Calculated properties

1. LuNpO4 (P4/mmm, no. 123): DFT-r2SCAN μ_0M_s 0.32 T
2. F4H3K (R-3c, no. 167): DFT-r2SCAN Bader partial charge averaged over K sites 0.92 e, Bader partial charge averaged over H sites 0.75 e, Bader partial charge averaged over F sites -0.79 e
3. MnNbRu2 (P4/mmm, no. 123): DFT-r2SCAN formation energy per atom -0.3 eV per atom
4. Co3Ni3V2 (Pmmm, no. 47): DFT-r2SCAN elastic tensor component C11 309 GPa, elastic tensor component C12 151 GPa, elastic tensor component C13 146 GPa, elastic tensor component C22 339 GPa, elastic tensor component C23 150 GPa, elastic tensor component C33 267 GPa
5. Br6Cs2LiSm (Fm-3m, no. 225): r2SCAN+rVV10 electron DOS mass m_de 3.3 m0, effective DOS N_c (T = 300 K) 1.5e+20 cm⁻³, CB1–CB2 separation 0.00 eV, m_h* 1.7 m0, hole density-of-states effective mass 6.5 m0, effective density of states for holes at T = 300 K 4.2e+20 cm⁻³
6. BiInS5Sr2 (Cmc21, no. 36): r2SCAN shifted to the HSE06 gap with spin–orbit coupling refractive index along the a axis at 589 nm 3.00, RI at 589 nm (along b) 2.81, refractive index for 589 nm light polarised parallel to the c-axis 2.90
7. HfZrSb (I4/mmm): DFT-r2SCAN C_abs/V of a small sphere in water (400–700 nm) 18 μm²/μm³, C_abs/V of a small sphere in water (700–1350 nm) 5.5 μm²/μm³
8. Ba2Bi3Ca2 (C2/m, no. 12): r2SCAN+rVV10 shifted to the HSE06 gap long-wavelength index of refraction 3.11, optical dielectric constant 9.69, refractive index at a wavelength of 589 nm 3.83, double refraction at long wavelengths 0.392, optical anisotropy Δn (589 nm) 0.273, direct-transition absorption onset at α = 1 × 10⁴ cm⁻¹ 1.13 eV
9. Na3NpS8Y3 (R-3m, no. 166): DFT-HSE06 calculated minimum vertical gap between the valence and conduction bands 3.08 eV
10. CeCr2O6V (R3, no. 146): r2SCAN+U E_hull 93 meV/atom, density 5.90 g cm⁻³
11. V7(PO4)6 (P-1): DFT-HSE06 calculated E_g 1.3 eV
12. Cu2ZrF8 (I222): DFT-r2SCAN splitting between the top valence band and the next same-spin band 0.00 eV
13. CuGdSi (P63/mmc, no. 194): DFT-r2SCAN worst-axis resistivity scaling figure of merit ρ_0 × λ 32.9 ×10⁻¹⁶ Ω m², spin polarization P of the electric current 35 %
14. RbKNa2I4 (P2/m): r2SCAN+rVV10 shifted to the HSE06 gap long-wavelength index of refraction 1.78, optical dielectric constant 3.17, refractive index at a wavelength of 589 nm 1.82, double refraction at long wavelengths 0.006, optical anisotropy Δn (589 nm) 0.007, Abbe's number 26
15. Ba3O9PdTe2 (P-3m1, no. 164): DFT-HSE06 calculated minimum vertical gap between the valence and conduction bands 0.65 eV
16. CaO4Os (Cmcm, no. 63): DFT-r2SCAN density of states at the Fermi level with spin-orbit coupling 0.37 per eV per atom, cohesive energy including spin-orbit coupling 5.45 eV per atom
17. BaCa2O12Y6 (P-6, no. 174): DFT-r2SCAN electron DOS mass m_de 1.3 m0, effective DOS N_c (T = 300 K) 3.9e+19 cm⁻³, CB1–CB2 separation 1.02 eV, m_h* 6.0 m0, hole density-of-states effective mass 10 m0, effective density of states for holes at T = 300 K 8.5e+20 cm⁻³
18. AgCa2S4Y (P2/m, no. 10): DFT-r2SCAN Pugh's ratio B/G 1.97, longitudinal speed of sound 5.48 km s⁻¹, transverse elastic wave velocity v_t 3.02 km s⁻¹, v_m 3.36 km s⁻¹, Debye temperature θ_D 356 K, minimum lattice thermal conductivity 0.81 W m-1 K-1
19. F8RbRe (P4/nmm, no. 129): DFT-r2SCAN Bader partial charge averaged over Rb sites 0.95 e, Bader partial charge averaged over Re sites 3.54 e, Bader partial charge averaged over F sites -0.56 e
20. F4InZn (P1, no. 1): DFT-r2SCAN electron DOS mass m_de 1.3 m0, effective DOS N_c (T = 300 K) 3.7e+19 cm⁻³, CB1–CB2 separation 2.43 eV, m_h* 3.8 m0, hole density-of-states effective mass 6.2 m0, effective density of states for holes at T = 300 K 3.8e+20 cm⁻³
21. cubic potassium bismuthate (Pn-3, no. 201): DFT-r2SCAN closest Bi–O contact distance 2.09 Å, closest K–O contact distance 2.71 Å
22. CuAg2Au2Zn (Pmc21): DFT-r2SCAN calculated band gap including spin-orbit coupling 0.00 eV
23. Ga2PaRu (P21/m, no. 11), 99Ru Mössbauer spectroscopy: DFT-r2SCAN ruthenium isomer shift referenced to metallic ruthenium -0.18 mm/s, quadrupolar coupling constant at the Ru nucleus 1.66 mm/s, electric field gradient V_zz at Ru 21.5 ×10²¹ V/m², η_Q(Ru) 0.22
24. CaHf3Se8Ti (R-3m, no. 166): r2SCAN+rVV10 Bader partial charge averaged over Ca sites 1.49 e, Bader partial charge averaged over Hf sites 2.05 e, Bader partial charge averaged over Ti sites 1.54 e, Bader partial charge averaged over Se sites -1.15 e